Computed values

At the r²SCAN level, La3Lu5Pd4 in Pm shows a heat of formation of -0.61 eV/atom.

According to r²SCAN, Si12BC11 in P3m1, no. 156 (spin-orbit: if heavy) has a r2SCAN electron-phonon resistivity at 300 K in the lowest-resistivity direction, including any SOC correction of 73.84 micro-ohm cm, a ratio of worst-direction to best-direction resistivity in r2SCAN, after any SOC correction of 12.83, a ρph(77 K) from Ziman's formula (r2SCAN, with any SOC correction) of 6.39 micro-ohm cm, a phonon-limited temperature coefficient of resistivity α (300 K) of 0.510 % per K, a Drude momentum relaxation time of electrons at 300 K in r2SCAN, with any spin-orbit coupling correction included of 9.9 fs and an unscreened plasma frequency (r2SCAN, spin-orbit corrected where applicable) of 2.15 eV.

According to r²SCAN, calcite-type ScBO3 in R-3c, no. 167 has a total magnetic moment per atom of 0.00 μ_B/atom.

At the GGA-PBEsol level, CaMg2Hg6 in P-3m1 shows an atomic volume of 22.6 Å3/atom.

At the r²SCAN level, Ba2Fe2SiO7 in Cmm2, no. 35 (element: O) shows an average O 1s screening shift of 1.62 eV.

According to r²SCAN, WIrGa in F-43m, no. 216 has an elastic shear modulus of 87 GPa and an E of 231 GPa.

At the r²SCAN+rVV10 level, NdHf3S6 in I4_1/amd, no. 141 (remark: 4f moments left out) shows a total magnetic moment per atom of 0.00 μ_B/atom.

At the HSE level, In2ZrSe3 in P2_1/m, no. 11 shows a calculated electronic band gap of 0.37 eV.

According to G₀W₀@r²SCAN, LiPt2Al4 in P4/mmm, no. 123 has an excited-electron lifetime at 2 eV from one-shot GW of 5.9 fs, a G0W0 electron inelastic mean free path at 2 eV of 6.7 nm, a G0W0 electron inelastic mean free path at 5 eV of 2.6 nm, an inelastic lifetime τ of 2 eV holes in the G0W0 approximation of 6.0 fs and a hole IMFP at 2 eV (G0W0) of 5.5 nm.

According to HSE, CoRhIrS4 in Imma, no. 74 has a calculated electronic band gap of 1.05 eV.

At the r²SCAN level, Sc4TiO8 in Amm2, no. 38 shows an optical dielectric constant of 4.19, a lowest optical phonon frequency at Γ of 60 cm-1, a highest phonon frequency at Γ with the non-analytical term correction of 822 cm-1 and a mean infrared-active phonon frequency of 121 cm-1.

At the r²SCAN level, GeOS in I2_12_12_1, no. 24 shows a density of 3.32 g/cm³, an energy above the lowest-energy combination of other phases of 95 meV atom⁻¹ and a crystal binding energy relative to isolated atoms of 4.24 eV/atom.

At the r²SCAN level, In2GeS in I-42d, no. 122 (temperature: 300) shows a κL along c at 300 K (r2SCAN-BTE) of 7.78 W/m·K.

At the r²SCAN level, CsBiInCl6 in F-43m shows an atomic volume of 34.7 Å3/atom.

According to Boltzmann equation in PET-MAD, on a structure that the potential relaxed and DFT didn't, Ra4Al6O13 in I-43m, no. 217 (temperature: 300) has a ratio of coherences' conductivity κC to total lattice thermal conductivity at 300 K (Boltzmann equation, machine-learned force field) of 23.87 %, a fraction of the scattering of heat-carrying phonons arising from four-phonon (4ph) processes at 300 K in a Boltzmann transport calculation with a machine learning interatomic potential (MLIP) of 6.1 %, a phonon MFP at 50% of cumulative κL at 300 K from the Boltzmann transport equation with an MLIP of 7.2 nm, an a-axis lattice thermal conductivity at 300 K (BTE, machine-learned potential) of 1.72 W/m·K, a b-axis lattice thermal conductivity at 300 K (machine-learned interatomic potential, phonon BTE) of 1.72 W/m·K and a c-axis κ_lat at 300 K from Boltzmann transport with a machine-learned force field of 1.72 W/m·K.

According to Boltzmann equation in PET-MAD, on a structure that the potential relaxed and DFT didn't, Mg2SeS in R3m, no. 160 (temperature: 300) has a ratio of coherences' conductivity κC to total lattice thermal conductivity at 300 K (Boltzmann equation, machine-learned force field) of 0.54 %, a fraction of the scattering of heat-carrying phonons arising from four-phonon (4ph) processes at 300 K in a Boltzmann transport calculation with a machine learning interatomic potential (MLIP) of 10.4 %, a phonon MFP at 50% of cumulative κL at 300 K from the Boltzmann transport equation with an MLIP of 83.0 nm, an a-axis lattice thermal conductivity at 300 K (BTE, machine-learned potential) of 24.10 W/m·K, a b-axis lattice thermal conductivity at 300 K (machine-learned interatomic potential, phonon BTE) of 24.10 W/m·K and a c-axis κ_lat at 300 K from Boltzmann transport with a machine-learned force field of 16.35 W/m·K.

At the r²SCAN+U level, Nd2Mn2O7 in Cmc2_1, no. 36 shows a density of 6.65 g/cm³ and an energy above the lowest-energy combination of other phases of 12 meV atom⁻¹.

At the TASK level, TaO(AsO4) in C2, no. 5 shows an excess of the minimum direct energy gap over Eg (DFT, TASK functional) of 0.48 eV.

At the strained cells' levels (r²SCAN, without spin-orbit coupling) level, Cu3TaTe2Se2 in F-43m (temperature: 900, bands: hse06, carriers: electrons, doping: 19) shows a conduction-band deformation potential of 1.9 eV.

According to r²SCAN+rVV10, Y15Bi4Mg5AsSe15 in P4/mmm, no. 123 (wavelength: 555, thickness: 200) has a minimum ħω_p over polarizations of 3.25 eV, a plasma frequency anisotropy ωp,mid/ωp,max along the principal axes of 1, a 555 nm reflectivity of 10 %, a Q_LSP (−ε′/ε″) at 555 nm of 0.00, a L* colour parameter of 41 and an a* (+ red, − green) of 10.

At the Boltzmann transport at a constant relaxation time (r²SCAN's bands fitted to HSE06's, with spin-orbit coupling) level, Ga2GeSi5As2 in R-3m, no. 166 (temperature: 300, bands: hse06, doping: 20) shows a Seebeck coefficient at 300 K and a hole concentration of 10²⁰ cm⁻³ in the constant relaxation time approximation of 66 μV K⁻¹, a hole conductivity effective mass m*c (p = 10²⁰ cm⁻³, T = 300 K) of 0.35 mₑ, a p-type Fermi surface complexity factor Nv*K* at 10²⁰ cm⁻³ and 300 K of 1.7, a maximum p-type power factor at 300 K (τ = 10 fs) of 6.8 μW/(cm K²), a p-type PF_max (best axis, 300 K, τ = 10 fs) of 15.2 μW/(cm K²) and a p-type PF_best/PF_worst at 300 K and the optimal doping for the best axis of 5.7.

According to r²SCAN, Mo2AlSi3(2-1-12) surface in P3_112, no. 151 has a surface formation energy of 2.18 J/m².

At the Boltzmann equation in PET-MAD, on a structure that the potential relaxed and DFT didn't level, Mg3SeS2 in Imm2, no. 44 (temperature: 300) shows an average phonon thermal conductivity at 300 K from Boltzmann transport with an ML potential of 17.66 W/m·K, a lattice thermal conductivity (LTC) along the highest-LTC direction, MLFF-based BTE, 300 K of 22.19 W/m·K, a lattice thermal conductivity along the least conductive direction at 300 K (BTE, machine-learned potential) of 15.10 W/m·K, a max-to-min anisotropy ratio of the phonon thermal conductivity at 300 K from BTE calculations with a machine-learned force field of 1.47, a mean lattice contribution to the thermal conductivity at 300 K with all elements monoisotopic (Boltzmann equation, machine-learnt potential) of 18.86 W/m·K and a mean relative phonon linewidth at 300 K (BTE, machine-learning potential) of 0.63 %.

According to r²SCAN, PdSi12As6 in R-3 has an energy above the lowest-energy combination of other phases of 114 meV atom⁻¹.

According to r²SCAN, Mg4Al2Te7 in Cc, no. 9 has a density of 3.98 g/cm³, an energy above the lowest-energy combination of other phases of 18 meV atom⁻¹ and a crystal binding energy relative to isolated atoms of 3.16 eV/atom.

At the HSE level, ZnGaON in P3m1, no. 156 shows a HSE06 conduction-band complexity factor of 1, a minimum eigenvalue of the electron effective mass tensor at the HSE06 level of 0.21 mₑ, a HSE06 electron effective mass along the heaviest direction of 0.24 mₑ, an assured electron complexity factor (HSE06) of 1, an assured electron DOS mass mde calculated with the HSE06 hybrid functional of 0.22 mₑ and a minimum vertical separation between the two lowest conduction bands near the CBM (HSE06, up to 5 eV) of 3.63 eV.

According to r²SCAN+rVV10, ZnGa3HfN5 in R3m, no. 160 has a heat of formation of -0.91 eV/atom.

According to r²SCAN, Po2Te in C2/m, no. 12 has a bulk modulus of 27 GPa.

At the r²SCAN level, Tl2CuZnScTe4 in R3m, no. 160 shows a heat of formation of -0.65 eV/atom.

According to r²SCAN, TaBP2O9 in P2/c, no. 13 has a heat of formation of -2.58 eV/atom.

At the G₀W₀@HSE06 (with r²SCAN's spin-orbit coupling added) level, Ba2Ge in Fm-3m, no. 225 (start: HSE06) shows a min. Eg^dir (G0W0+SOC, HSE06 start) of 0.54 eV and an Eg^dir − Eg (HSE06+G0W0, with SOC) of 0.00 eV.

According to r²SCAN, RbBa2HfO4F in I4/mcm, no. 140 has a calculated electronic band gap of 4.62 eV.